{"formula": "ZrPd₂Si₂", "sg": "I4/mmm, no. 139", "xc": "DFT (LDA)", "density of states within about 0.4 eV of the Fermi energy [states/eV per atom]": 0.507}
{"formula": "Mg₂CdZnS₄", "sg": "P3m1, no. 156", "case": "neutral V_Zn center (site 2 of 2), 48 atoms per supercell", "xc": "DFT-PBEsol", "average outward movement of the atoms coordinating the defect site [angstrom]": 0.098, "largest atomic shift in the host crystal [angstrom]": 0.200}
{"formula": "Au₂GeSb(112̄0) surface", "sg": "R3̄m, no. 166", "case": "d_slab = 7.9 Å", "xc": "hybrid DFT (HSE06)", "density of states within about 0.2 eV of the Fermi energy [states/eV per atom]": 0.375}
{"formula": "CsInVCl₆", "sg": "P312, no. 149", "xc": "MACE-MPA-0 (machine-learned potential)", "remark": "not the ground state", "C44 [GPa]": 4.24, "Poisson's ratio from the Hill-averaged bulk and shear moduli": 0.309, "speed of sound (longitudinal, polycrystalline) [km/s]": 2.812, "transverse sound velocity vt of the polycrystalline aggregate [km/s]": 1.479, "Debye temperature from elastic wave velocities [K]": 152.2}
{"formula": "Cu8In", "sg": "Immm", "xc": "BLYP", "density of states within about 0.4 eV of the Fermi energy [states/eV per atom]": 0.292}
{"formula": "Ti₂Ni₃Si₄(110) surface", "sg": "Cmce, no. 64", "case": "d_slab = 9.4 Å", "xc": "DFT (r2SCAN)", "density of states within about 0.2 eV of the Fermi energy [states/eV per atom]": 0.419}
{"formula": "Mg2AuAg", "sg": "Fm-3m", "case": "(110) surface, 13.9 Å film", "xc": "vdW-DF-cx", "remark": "doubtful: it includes the strain energy of another functional's geometry", "specific surface energy [J/m^2]": 1.09}
{"formula": "Ga2NP", "sg": "Cm", "case": "neutral N vacancy (site 2 of 3), 24-atom cell", "xc": "DFT (r2SCAN)", "average outward movement of the atoms coordinating the defect site [angstrom]": -0.045, "largest atomic shift in the host crystal [angstrom]": 0.332}
{"formula": "Ga₈P₅As₃", "sg": "P1, no. 1", "case": "S_As center (site 3 of 3), 1 in every 6 substituted", "xc": "r2SCAN+D3(BJ)-ATM", "remark": "doubtful", "ΔE_sub [eV]": 0.52}
{"formula": "SrAu2Cu", "sg": "R-3m", "case": "(10-10) surface, 5.1 Å film", "xc": "DFT-PBEsol", "remark": "doubtful", "density of states within about 0.2 eV of the Fermi energy [states/eV per atom]": 0.399}
{"formula": "chalcopyrite CuInSe₂", "sg": "I4̄2d, no. 122", "case": "Rh_In center, 1 in every 8 substituted", "xc": "hybrid DFT (HSE06)", "remark": "doubtful: it includes the strain energy of another functional's geometry", "ΔE_sub [eV]": 2.39}
{"formula": "Cr₂Ir₃B₅", "sg": "Imm2, no. 44", "xc": "TASK", "density of states within about 0.4 eV of the Fermi energy [states/eV per atom]": 0.472}
{"formula": "FePd₆Zn₅(100) surface", "sg": "C2/m, no. 12", "case": "d_slab = 13.0 Å", "xc": "r2SCAN+rVV10", "specific surface energy [J/m^2]": 1.63}
{"formula": "Hf₅In₃", "sg": "P4/mmm, no. 123", "xc": "hybrid DFT (HSE06)", "density of states within about 0.2 eV of the Fermi energy [states/eV per atom]": 0.509}
{"formula": "Mn2Pd3", "sg": "I4/mmm", "case": "(001) surface, 15.5 Å film", "xc": "r2SCAN+rVV10", "remark": "not the ground state", "specific surface energy [J/m^2]": 1.76}
{"formula": "stannite Cu₂CoGeS₄", "case": "Zn_Cu center, 1 in every 8 substituted", "xc": "DFT (r2SCAN)", "remark": "not the ground state", "lattice constant a [angstrom]": 5.276, "c-axis lattice parameter [angstrom]": 10.49, "mean dopant–neighbour distance over the 4 closest atoms [angstrom]": 2.325, "ΔV/V (per-atom volumes) [%]": 0.624}
{"formula": "NaCu₂H₂Se₂O₁₀", "sg": "C2/m, no. 12", "case": "neutral V_H center, 34 atoms per supercell", "xc": "revPBE0", "calculated electronic gap between occupied and empty levels [eV]": 1.272, "net spin magnetic moment per cell [μ_B]": 1, "maximum spin magnetic moment on a single atom [μ_B]": 0.584}
{"formula": "PbCO₂Cl", "sg": "C2/m, no. 12", "case": "Te_Cl center, 1 in every 8 substituted", "xc": "GW (G₀W₀@HSE06)", "calculated electronic gap between occupied and empty levels [eV]": 2.163}
{"formula": "AgHg₂InSe₂S₂", "sg": "Fmm2, no. 42", "xc": "hybrid DFT (HSE06)", "calculated E_gap [eV]": 0.66}
{"formula": "Nb₈V", "sg": "I4/mmm, no. 139", "case": "neutral v_Nb center (8-fold site), 27-atom host supercell, V-rich regime", "xc": "DFT (LDA)", "remark": "doubtful: it includes the strain energy of another functional's geometry", "ΔEf [eV]": 3.25}
{"formula": "Ti12AgZn3", "sg": "P4/mmm", "xc": "HISS", "density of states within about 0.4 eV of the Fermi energy [states/eV per atom]": 0.822}
{"formula": "CdSiN2", "sg": "Pna21", "case": "O substituting for N (site 2 of 2), 1 in 16", "xc": "vdW-DF2", "remark": "doubtful: it includes the strain energy of another functional's geometry", "ΔE_sub [eV]": -1.51}
{"formula": "Ni₃AuInBi", "sg": "P3m1, no. 156", "case": "Pb_In center, 1 in every 6 substituted", "xc": "DFT-PBEsol", "density of states within about 0.4 eV of the Fermi energy [states/eV per atom]": 0.559}
{"formula": "LiNbSO", "sg": "C2/m, no. 12", "xc": "DFT-PBEsol", "heat of formation [eV atom⁻¹]": -1.81}
{"formula": "LaRhAl₅", "sg": "P4/mmm, no. 123", "case": "neutral La_Rh center, 28 atoms per supercell", "xc": "DFT (r2SCAN)", "remark": "doubtful: a label or description may not fit the structure that was computed", "average outward movement of the atoms coordinating the defect site [angstrom]": 0.056}
{"formula": "TiNi₈(110) surface", "sg": "I4/mmm, no. 139", "case": "d_slab = 15.8 Å", "xc": "SevenNet-0 (machine-learned potential)", "specific surface energy [J/m^2]": 1.93}
{"formula": "ZnAl5S8", "sg": "F-43m", "case": "Se substituting for S (next to 3 Al and 1 Zn), 1 in 32", "xc": "HSE03", "remark": "doubtful", "density of states within about 0.4 eV of the Fermi energy [states/eV per atom]": 0.149}
{"formula": "MgZn₃Si₂O₈", "sg": "C2, no. 5", "case": "neutral V_Si center, 28 atoms per supercell", "xc": "DFT-PBEsol", "net spin magnetic moment per cell [μ_B]": 4, "maximum spin magnetic moment on a single atom [μ_B]": 0.680}
{"formula": "LaGaAl", "sg": "P6₃/mmc, no. 194", "case": "Si_Al center, 1 in every 8 substituted", "xc": "hybrid DFT (HSE06)", "density of states within about 0.4 eV of the Fermi energy [states/eV per atom]": 0.418}
{"formula": "Ca2Zn4Al3Sn", "sg": "C222", "xc": "MACE-MPA-0 (machine-learned potential)", "volume per atom [Å³ per atom]": 20.3}
{"formula": "MnTa₂S₆", "sg": "C2/m, no. 12", "case": "freestanding sheet, thickness of 2 layers", "xc": "DFT (LDA)", "density of states within about 0.2 eV of the Fermi energy [states/eV per atom]": 0.318, "electron spin polarization in an energy window around EF [%]": -61.57, "maximum spin magnetic moment on a single atom [μ_B]": 1.438}
{"formula": "ZrSnTe₄", "case": "freestanding sheet", "xc": "r2SCAN+rVV10", "work function φ [eV]": 5.52}